Formula, Symmetry, Case, Functional, Remark, Result
CH₃CNHCH₂* → CH₃CNHCH* + H* on Rh(111), -, -, harmonic transition-state theory on r²SCAN+rVV10//rev-vdW-DF2, the same calculation in rev-vdW-DF2 missed its lab check on barriers; the slab's lower magnetic state isn't used, "log10 of the forward rate constant in s⁻¹ (200 °C) 10.2; log10 of the forward rate constant in s⁻¹ (300 °C) 10.8; log10 of the forward rate constant in s⁻¹ (400 °C) 11.3; log10 of the backward rate constant in s⁻¹ (300 °C, per site at unit coverages) 6.7"
gaseous AsH2(NHMe), -, name: (methylamino)arsine, ωB97M-V//ωB97X-D3(BJ), -, N 2p share of the orbital emptied by vertical ionization 73 %; H 1s share of the orbital emptied by vertical ionization 18 %; root-mean-square radius of the orbital emptied by vertical ionization 1.5 Å
alpha-cristobalite SiO₂ (101) surface carrying 4.9 × 10¹⁴ single silanols/cm², -, "band of the rock of CH3 bonded to N (the 3rd highest in wavenumber of 3 such; 2 modes per cell) at the reacting site after the step O-Hf(C5H5)(NMe2)2* → O-HfH(C5H5)(NMe2)* + MeN=CH2 (earlier: HfCp(NMe2)3 binds at O-H and loses NMe2 as HNMe2), slab model with a cell area of 1.6 nm²", r²SCAN+rVV10, not checked against measurements; the product may have lower forms, "infrared intensity (per cell, field normal to the surface) 3.7 km/mol"
gas-phase reaction PI2 → PI + I, -, -, r²SCAN-D4//PBE0-D3(BJ), -, bond dissociation enthalpy at 298 K 200.6 kJ/mol
zinc-blende Si₀.₅Ge₀.₅, "F-43m, no. 216", "substitutional copper on the silicon site, alloy with ordered site occupancies, energetically preferred defect structure taken separately for each charge", DD-r²SCAN, the spin is unsure; not checked against measurements, "relaxation volume (charge -1, Fermi level at the valence band top) -2.3 Å³; relaxation volume (charge -1, Fermi level at the conduction band bottom) 0.4 Å³; slope of the formation energy with tensile biaxial strain in the (001) plane (charge -1, Fermi level at the valence band top, minimum over orientations) -121 meV/%; slope of the formation energy with tensile biaxial strain in the (001) plane (charge -1, Fermi level at the valence band top, maximum over orientations) 85 meV/%; slope of the formation energy with tensile strain under uniaxial stress along [110] (charge -1, Fermi level at the valence band top, minimum over orientations) -59 meV/%; slope of the formation energy with tensile strain under uniaxial stress along [110] (charge -1, Fermi level at the valence band top, maximum over orientations) 41 meV/%"
reaction SiClN(CH3)2* → SiN(CH3)2* + Cl* on Si-terminated ZrSi2(021) (axes c < a < b), -, -, harmonic transition-state theory on optB88-vdW//rev-vdW-DF2, "the same calculation in rev-vdW-DF2 missed its lab check on barriers; the barrier may be too low, as DFT didn't follow the whole path", "log10 of the forward rate constant in s⁻¹ (200 °C) 12.0; log10 of the forward rate constant in s⁻¹ (300 °C) 12.3; log10 of the forward rate constant in s⁻¹ (400 °C) 12.6; log10 of the backward rate constant in s⁻¹ (300 °C, per site at unit coverages) 4.4"
"freestanding (001)-oriented Hf₀.₅Zr₀.₅O₂ thin film 6 cation layers thick, cut from the ferroelectric orthorhombic Pca2_1 phase", -, "polar c axis, alternating Hf and Zr planes, 2 HCl adsorbed on each surface per 26 Å² cell, surfaces labeled by the as-cut polarization", r²SCAN+rVV10, "not checked against measurements; the film left that phase as it relaxed, and what it became depends on the search; sensitive to the arrangement of H; the k-mesh can miss a band edge", ionisation energy (polarization's positive face) 8.00 eV; ionisation energy (polarization's negative face) 8.01 eV; electron affinity (polarization's positive face) 4.08 eV; electron affinity (polarization's negative face) 4.08 eV; calculated band gap (counting any surface states) 3.93 eV
an O vacancy holding one H in amorphous In-Ga-Zn oxide (In:Ga:Zn = 1:1:4), -, mean over sites, r²SCAN + transition-state theory, a learned potential made the glass; not checked against measurements; in r2SCAN it would probably ionise first at some sites, "log10 of the lowest-barrier hop's rate per second (charge +1, H moves among the metals, at 100 °C) -10.8; log10 of the lowest-barrier hop's rate per second (charge +1, H moves among the metals, at 250 °C) -3.9; log10 of the lowest-barrier hop's rate per second (charge +1, H moves among the metals, at 400 °C) -0.1"
5-atom W cluster on TiN(111) terminated by a complete O layer at the positions of the next N layer, -, not reacted with the substrate, GGA-PBEsol, the same calculation in r2SCAN+rVV10 missed its lab check; the program warned about an electronic state; an idealized termination, energy of the heaped or upright form less the flat-lying form -1.31 eV
gas-phase dissociative ionization e⁻ + MgH(NHMe) → Mg(NHMe)⁺ + H + 2 e⁻, -, -, r²SCAN-D4//ωB97X-D3(BJ), not checked against measurements, thermochemical threshold energy at 0 K 9.94 eV
Ti5Si3, P63/mcm, "W on Ti's site, the lowest of the inequivalent sites", r²SCAN, -, magnetic moment of W 0.0 μB; relaxation volume -1.6 Å³; shortest W-Ti distance 2.55 Å; shortest W-Si distance 2.61 Å
"magnesium- and zirconium-codoped wurtzite AlN, with 16.7% and 16.7% of cation sites occupied, respectively", -, "(0001) film, -1% biaxial strain, one Al₃₂Mg₈Zr₈N₄₈ SQS", r²SCAN+rVV10, this method missed its lab check, optical permittivity perpendicular to c 4.93; optical permittivity along c 5.14
single gas-phase pair of neutral Ni and Ba atoms, -, "zero of energy at infinitely separated atoms, lowest electronic state obtained", scalar-relativistic LDA, not checked against measurements, interaction energy (0.3 Å apart) 9363.6 eV; interaction energy (0.35 Å apart) 6282.9 eV; interaction energy (0.4 Å apart) 4404.8 eV; interaction energy (0.45 Å apart) 3102.1 eV; interaction energy (0.5 Å apart) 2211.0 eV; interaction energy (0.6 Å apart) 1204.5 eV
gaseous Zn(iPr-amd)(C2H5), -, "iPr-amd: N,N'-diisopropylacetamidinate", PBE0-D3(BJ), -, dipole moment 2.68 D; HOMO energy -5.72 eV; calculated HOMO-LUMO gap 5.41 eV; zero-point energy 809.0 kJ/mol; standard entropy at 298 K 576 J/(mol K)
theta-Al₂O₃, -, "vacancy–vacancy complex (V_{Al}–V_{O}), charge 0, spin 1/2, on the Al site with 4 O at a mean 1.77 Å and the O site with 3 Al at a mean 1.83 Å, about Cs symmetry, nucleus: Al with 4 O at 1.75 to 1.80 Å, 4.32 Å from the atom with the most spin, mean of 2 alike", DD-PBE0 on HSE06 geometries, -, quadrupole coupling eQVzz/h of ²⁷Al 5.54 MHz; net spin on the atom (in its Voronoi cell) 0.000 electrons
clean W(110), -, "reaction MoCl5 → MoCl4* + Cl* at a full inhibitor layer of thiophene (bound by thiophene → C4H4S*; 2.7 per nm²), 1.48 nm² periodic slab model", rev-vdW-DF2//r²SCAN+rVV10, "not checked against measurements; from a constrained structure, not a true saddle; the adsorbed precursor is ionized, so this holds only at about one per cell", activation barrier (from the adsorbed state) 0.64 eV
the gas-phase protolysis Cu(iPr-amd) + CH3OH → Cu(CH3O) + HiPr-amd, -, "HiPr-amd: N,N'-diisopropylacetamidine, iPr-amd: N,N'-diisopropylacetamidinate", PBE0-D3(BJ)//ωB97X-D3(BJ), the same calculation in ωB97M-V missed its lab check on activation energies; the saddle lies below the separated products, "activation enthalpy at 298 K (from separated reactants, singlet path) -99.8 kJ/mol"
atomic iodine adsorbed on the clean (111) facet of Cu, -, 1.14 adsorbates per nm², r²SCAN+rVV10, this method missed its lab check, adsorption energy (negative if bound) -3.07 eV; adsorption energy (against half a free I2 molecule) -2.02 eV
AlHCl* → AlCl* + H* on Mo(110), -, -, RPBE//rev-vdW-DF2, this method puts whole depositions too far uphill, reaction energy (each species adsorbed separately) -0.19 eV
"bilayer-stepped 4H-SiC(0001), otherwise H-saturated", -, "reaction C2H4(g) → C2H4* (addition to dangling bonds; one C atom bonds to the bare site) at a bare C atom at a step's edge, H on an adjacent C, 2.62 nm² surface cell", rev-vdW-DF2//r²SCAN+rVV10, not checked against measurements, adsorption energy before reaction (negative if bound) -0.24 eV; reaction energy (from the separated reactants to the product) -0.41 eV
OSiO_ads → SiO_ads + O_ads on silicon-terminated NbSi₂(10-12), -, -, RPBE//rev-vdW-DF2, not checked against measurements; the surface itself rearranges, reaction energy (each species adsorbed separately) -0.21 eV
a-InGaZnO₄ model prepared by cooling at 270 K/ps, -, "O atom (bonded to 1 In and 2 Ga; 3.01 Å from the defect) at interstitial H (charge -1; as a hydroxyl; nearest metals Zn at 2.6 Å, In at 2.6 Å, In at 2.7 Å, Ga at 3.0 Å and In at 3.4 Å)", r²SCAN, "not checked against measurements; a learned potential made the glass; metals trap two of the electrons, and in HSE06 such forms are almost never as stable as charge +1; without the cell's charged background, about 0.2 eV higher per unit of positive charge; with the core hole its sign may differ", initial-state O 1s binding-energy shift (relative to its element's mean in the defect-free film) 0.00 eV; initial-state O 1s binding-energy shift (relative to the same atom without the defect) 0.03 eV
Si(110) slab with the remaining surface sites capped by H atoms, -, "reaction BH2* + H* → BH* + H2(g) (elimination from an adsorbed fragment; the group's H leaves with the other site's H, and its B atom bonds to that site) at two bonded surface atoms (Si-BH2 and Si-H), computational cell spanning 1.25 nm^2", HSE06-D3(BJ)//r²SCAN+rVV10, not checked against measurements; an unconfirmed saddle, activation barrier 2.04 eV; reverse barrier (from the adsorbed products) 0.06 eV
single gas-phase pair of neutral P and Ir atoms, -, "zero of energy at infinitely separated atoms, lowest electronic state obtained", scalar-relativistic Hartree-Fock, "not checked against measurements; lacks spin-orbit coupling, which matters here", interaction energy (0.9 Å apart) 202.3 eV; interaction energy (1 Å apart) 125.6 eV; interaction energy (1.1 Å apart) 77.97 eV; interaction energy (1.2 Å apart) 48.51 eV; interaction energy (1.3 Å apart) 29.64 eV; interaction energy (1.4 Å apart) 17.63 eV